Calculated properties

r2SCAN run on Ga-Zn-O in the amorphous phase (Ga:Zn at. ratio 2:1), O atom (bonded to 3 Ga; 3.51 Å from the defect) at an O vacancy holding one H (charge -1; as H on metal; the missing O was bonded to 2 Ga and 2 Zn; nearest metals Ga at 1.8 Å, Zn at 2.1 Å, Zn at 2.1 Å, Ga at 2.4 Å and Ga at 3.3 Å) (remark: such values missed their lab check; a learned potential made the glass; metals trap two of the electrons; includes a lasting rearrangement of the glass) finished: quadrupole coupling C_Q of ¹⁷O = 6.33 MHz, field-gradient asymmetry η = 0.11
HSE06 on r2SCAN geometries run on OH-terminated a-InGaZnO4, reconstructed, then dosed with HF at 3.4 nm⁻², recoil ejection of ZnF from the surface, whole-group outward normal kick of ZnF (shared ligands counted), surface bonds 3 Zn-O + 1 F-Zn, Zn depth 1.29 Å below the highest atom, 1.16 nm² cell at 0 K (remark: not checked against measurements; a learned potential made the glass) finished: frozen-atom removal energy (to take neutral ZnF far away with every atom frozen) = 7.80 eV
r2SCAN run on alpha-quartz GeO2, O-site vacancy adjacent to a F dopant on an O site, charge -1, atom: Ge with 3 O at 1.78 to 1.79 Å and 1 Ge at 2.48 Å, 1.5 Å from the defect (remark: the vacancy's electrons may be shared out unevenly) finished: Bader charge of Ge (ground state) = 1.84 e, change in the Bader charge of Ge (from the perfect crystal) = -0.68 e
rev-vdW-DF2 on r2SCAN+rVV10 geometries run on non-crystalline CaMgSi2O6, reaction Mg-O + NH3 → Mg-NH2 + H-O of one molecule with one Mg-O bond, at one 2.01 Å bond picked for a low transition state, with the attacked Mg bonded to 4 O, and the leaving O to 1 Si, 2 Mg and 1 Ca at angles of 87°, 113° and 126° to the bond (remark: barely checked against measurements; a learned potential made the glass; other bonds change too; probably about 0.2 eV too low, to judge by coupled cluster on molecules; the search is unsure in glasses with a metal) finished: transition-state energy (relative to the free gas and the empty glass) = 1.14 eV, activation barrier (from the molecule's lowest state beside the bond) = 1.48 eV
r2SCAN+rVV10 run on clean InP(111)A-2×2, neutral As atom on P's site, 1.80 nm² cell finished: Bader charge of the As atom (in the second atomic layer (a fourfold site)) = -0.87 e, Bader charge of the As atom (in the second atomic layer (a threefold site)) = -0.58 e, Bader charge of the As atom (in the fourth atomic layer) = -0.88 e, Bader charge of the As atom (in the sixth atomic layer) = -0.86 e
optB86b-vdW on r2SCAN geometries run on Ru2Al3 (space group I4/mmm), Au diffusing by the vacancy mechanism, substituting for Ru, as a complex with a vacant Ru site (remark: not checked against measurements; an upper bound; activation energies built on it missed their lab check) finished: migration barrier (within the (001) plane) = 3.29 eV, upper bound on the migration barrier (in all three dimensions) = 6.49 eV, top of the highest hop in which the guest moves (above the lowest guest-vacancy pair) = 2.35 eV
ωB97M-V/C-PCM//B3LYP-D4 run on the aqueous cleavage of the Al-As bond of Al(OH)2(H2O)-AsH2 (a cluster model of AlAs) by OH⁻, 3 further explicit waters, etchant at 1 mol/L, hydrolysis (remark: this method missed its lab check; in ωB97M-V/SMD it lies below a neighboring minimum, so is no barrier from that side; includes the metal's uptake of water; the metal may hold too few waters) finished: Gibbs energy of the second transition state relative to the separated reactants (H transfer, 25 °C) = -81.8 kJ/mol
r2SCAN+rVV10 run on one Hf atom on a substrate-free GaSe single layer with an isolated Se vacancy in the uppermost Se plane (remark: this method missed its lab check; a lower state that displaces an atom of the sheet isn't counted) finished: binding energy (at its deepest site, against the free atom, positive if bound) = 4.97 eV, energy relative to bulk Hf (at its deepest site) = 1.72 eV, energy relative to an adatom on the pristine sheet (at its deepest site) = -3.93 eV